compound	space group	theory	remark	formation energy per atom [eV/atom]
monoclinic SrIn2Cl2Br2	C2/m	rVV10	-	-1.63
orthorhombic ZnPb3Se2Te2	Amm2	PET-OMAD-S (machine-learned potential)	-	-0.39
LaTiTaO6	P-31c	LDA	doubtful: it includes the strain energy of another functional's geometry	-3.54
BaZnSn	C2/m	OFR2	doubtful: it includes the strain energy of another functional's geometry	-0.53
tetragonal YGeS	P4/nmm	HSE06	-	-1.49
orthorhombic Al5N3O3	Pmm2	HSE06	-	-2.15
cubic SnTa3	Pm-3n	PET-OMat-S (machine-learned potential)	-	-0.04
tetragonal PdLa2Mg2	I4/mmm	OFR2	-	-0.33
monoclinic PdNiCo4Fe6	C2/m	SCAN+rVV10	doubtful: it includes the strain energy of another functional's geometry	-0.13
hexagonal AgLuO2	P63/mmc	r²SCAN	-	-2.48
Zr4PtCu	I422	HSE06	-	-0.45
tetragonal TiZr2C3	I4/mmm	HSE06	doubtful: it includes the strain energy of another functional's geometry	-0.93
InGaAl2P4	P-42m	PET-OMat-S+D3(BJ) (machine-learned potential)	-	-0.43
CaRuCoSi2	I-4m2	HSE06	-	-0.61
monoclinic V4S3O3	C2	BLYP	doubtful: it includes the strain energy of another functional's geometry	-1.51
orthorhombic Co4CaSrGe4	Cmmm	HSE06	-	-0.22